Computed values

According to r²SCAN, Fe2NiPd (I4/mmm) has a local magnetic moment on Fe of 3.11 μ_B, a local magnetic moment on Ni of 0.83 μ_B and a local magnetic moment on Pd of 0.33 μ_B.
At the r²SCAN level, BaCa2La (R3m) shows a local magnetic moment on Ba of 0.26 μ_B and a local magnetic moment on La of 0.13 μ_B.
According to r2SCAN+rVV10, Br10Ce6Co (P-1) has a local magnetic moment on Co of -0.74 μ_B.
At the r²SCAN level, MgMnZn6 (Pmm2) shows a local magnetic moment on Mn of 3.84 μ_B.
According to r2SCAN+U, CoFe2O24P6V3 (P1) has a local magnetic moment on Co of 2.60 μ_B.
According to r²SCAN, Ba5PdSr (Immm) has a local magnetic moment on Sr of -0.08 μ_B.
According to r2SCAN+U, Ba2MnCmO6 (Fm-3m) has a local magnetic moment on Mn of 2.86 μ_B, a μCm of 5.64 μ_B and a local magnetic moment on O of -0.09 μ_B.
According to r2SCAN+U, B4CuO10Y2 (P21/c) has a local magnetic moment on Cu of 0.71 μ_B.
According to r²SCAN, MnCoIr6 (P4/mmm) has a local magnetic moment on Mn of -3.37 μ_B and a local magnetic moment on Co of 2.11 μ_B.
According to r2SCAN+rVV10, EuMgNa2Sb2 (Pmc21) has a local magnetic moment on Eu of 6.90 μ_B.
According to r2SCAN+rVV10, CuMnSrTe3 (Cmcm) has a local magnetic moment on Cu of -0.05 μ_B and a local magnetic moment on Mn of 4.24 μ_B.
According to r²SCAN, IrRh2V3 (Ima2) has a local magnetic moment on Ir of -0.04 μ_B.